Computed values

DFT (PBEsol) run on polar orthorhombic (Pca21) HfO2 with Y on 12.5% of the cation sites and compensating vacancies on 3.12% of the O sites, with the dopants filling adjacent cation planes in turn, normal to the polar phase's b axis, stress-free, Hf28Y4O62 cell, single domain, axis 1 the long one and 3 along the polarization as counted from fluorite (remark: not checked against measurements) finished: elastic modulus C44 = 76 GPa, elastic modulus C55 = 65 GPa, elastic modulus C66 = 100 GPa
r²SCAN+rVV10 run on vacancy-compensated, anion-doped Pca2₁ ZrO2 with C on 3.12% of anion sites and 3.12% of O sites empty, stress-free, Zr32C2O60 cell, single domain, axis 1 the long one and 3 along the polarization as counted from fluorite (remark: not checked against measurements) finished: elastic modulus C44 = 72 GPa, elastic modulus C55 = 74 GPa, elastic modulus C66 = 102 GPa
DFT (PBEsol) run on HfO2 (polar orthorhombic, No. 29) doped with Ba and Ta on 3.12% and 6.25% of the cation sites respectively, stress-free, one quasi-random Hf29Ta2BaO64 cell, single domain, axis 1 the long one and 3 along the polarization as counted from fluorite (remark: not checked against measurements) finished: elastic modulus C44 = 86 GPa, elastic modulus C55 = 86 GPa, elastic modulus C66 = 124 GPa
r²SCAN+rVV10 run on polar orthorhombic (Pca21) HfO2 with Ba on 6.25% of the cation sites and Nb on 12.5% of the cation sites, stress-free, one quasi-random Hf26Nb4Ba2O64 cell, single domain, axis 1 the long one and 3 along the polarization as counted from fluorite (remark: not checked against measurements) finished: elastic modulus C44 = 89 GPa, elastic modulus C55 = 82 GPa, elastic modulus C66 = 112 GPa
r²SCAN+rVV10 run on Hf0.5Zr0.5O2 (polar orthorhombic Pca2₁) doped with K on 6.25% of the cation sublattice and charge-balanced by vacancies on 4.69% of O sites, stress-free, one quasi-random Hf15Zr15K2O61 cell, single domain, axis 1 the long one and 3 along the polarization as counted from fluorite (remark: not checked against measurements; a more distorted form of the stress-free polar phase is lower) finished: elastic modulus C44 = 81 GPa, elastic modulus C55 = 79 GPa, elastic modulus C66 = 104 GPa